{"compound": "CsNa2Si17", "space_group": "Fd-3m", "method": "r2SCAN meta-GGA", "mean Bader basin volume (Cs) [Å³]": 34.8, "mean Bader basin volume (Na) [Å³]": 9.4, "mean Bader basin volume (Si) [Å³]": 20.6}